Calculated properties

According to DFT-r2SCAN, a neutral Al vacancy (next to 6 Al, 6 Pt and 1 Rh) in RhPt3Al4 in R3 (32-atom cell, from the pure elements) has a formation energy of 3.0 eV. At the r2SCAN-L level, the neutral point defect Vac_N (next to 1 Al and 3 Ga) in Al2 Ga1 N2 P1 in P3m1 (supercell size: 24 atoms, reference: pure elements) (remark: doubtful: it includes the strain energy of another functional's geometry) shows a formation energy of 3.0 eV. According to SOGGA, the neutral point defect Vac_Ca in Ca2 La1 Ni1 Sr1 in P4/mmm (supercell size: 30 atoms, reference: pure elements) (remark: doubtful: it includes the strain energy of another functional's geometry) has a formation energy of 1.3 eV. At the MACE-MPA-0 (machine-learned potential) level, the neutral point defect Te_S in Pb2 S2 Sn1 Te1 in P3̄m1 (supercell size: 24 atoms, reference: pure elements) shows a formation energy of 0.4 eV. At the PET-OMAD-S (machine-learned potential) level, the neutral point defect Te_Zn (next to 1 Se and 3 Te) in Se1 Te1 Zn2 in R3m (supercell size: 28 atoms, reference: pure elements) shows a formation energy of 3.0 eV. According to DFT-PBEsol, the neutral point defect Cuᵢ in Cd3 K2 P4 Sn1 in P1 (supercell size: 30 atoms, reference: pure elements) has a formation energy of 0.9 eV. At the DFT-HSE06 level, the neutral point defect Ge_Zn (4-fold site) in Ge1 N4 Si1 Zn2 in Pm (supercell size: 32 atoms, reference: pure elements) (remark: doubtful: it includes the strain energy of another functional's geometry) shows a formation energy of 2.8 eV. According to r2SCAN+D3(BJ)-ATM+SOC, the neutral point defect Vac_S (site 3 of 6) in Hf1 Nb1 Pt1 S6 in P3m1 (supercell size: 36 atoms, reference: pure elements) (remark: doubtful: it includes the strain energy of another functional's geometry) has a formation energy of 2.3 eV. According to MS0, the neutral point defect Pd_Zr in Pd3 Zr1 in I4/mmm (32-atom supercell, Zr-rich conditions) (remark: doubtful: it includes the strain energy of another functional's geometry) has a formation energy of 4.2 eV. According to DFT-r2SCAN, a neutral Al-on-Pd antisite in PdCuZnAl in P4mm (32-atom cell, from the pure elements) (remark: doubtful) has a formation energy of 1.5 eV. According to r2SCAN-L, the neutral point defect Vac_Ge in Ge2 Mg2 Rh3 in R3̄m (supercell size: 28 atoms, reference: pure elements) (remark: doubtful: it includes the strain energy of another functional's geometry) has a formation energy of 2.4 eV. According to MS0, a neutral Nb vacancy in NbAuAl in P63/mmc (36-atom cell, from the pure elements) (remark: doubtful: it includes the strain energy of another functional's geometry) has a formation energy of 1.1 eV.